Calculated properties

At the TPSS level, a neutral vacancy on the sodium sublattice in NaZnSb in P4/nmm (under -1.5% of biaxial strain in the (001) plane, 24-atom cell, from the pure elements) (remark: doubtful: it includes the strain energy of another functional's geometry) shows a formation energy E_f of 0.98 eV.
At the WC level, neutral copper at an interstitial site in SrPtH4 in Immm (36-atom cell, from the pure elements) (remark: doubtful: it includes the strain energy of another functional's geometry) shows a formation energy E_f of 1.06 eV.
According to MACE-MPA-0 (machine-learned potential), a neutral molybdenum antisite on the palladium site in Hf3Mo2Pd in Cmmm (24-atom cell, from the pure elements) has a formation energy E_f of 1.70 eV.
According to SevenNet-l3i5 (machine-learned potential), a neutral gold antisite on the potassium site in Cs3KAu2P2 in Pm (32-atom cell, from the pure elements) has a formation energy E_f of 0.39 eV.
According to r2SCAN+D3(BJ), a neutral vacancy on the molybdenum sublattice (site 4 of 4) in Mo4S7Te in P3m1 (36-atom cell, from the pure elements) has a formation energy E_f of 3.95 eV.
At the DFT (LDA) level, a neutral vacancy on the zinc sublattice (site 1 of 3) in HgZn5S4Te2 in R3 (24-atom cell, from the pure elements) (remark: doubtful: it includes the strain energy of another functional's geometry) shows a formation energy E_f of 2.82 eV.
According to DFT (LDA), a neutral vacancy on the lead sublattice (site 5 of 7) in Pb7SSe5Te in Cm (42-atom cell, from the pure elements) (remark: doubtful: it includes the strain energy of another functional's geometry) has a formation energy E_f of 2.30 eV.
At the optPBE-vdW level, neutral hydrogen at an interstitial site in Ba2ScTiO6 in Fm-3m (30-atom cell, from the pure elements) (remark: doubtful: it includes the strain energy of another functional's geometry) shows a formation energy E_f of -1.27 eV.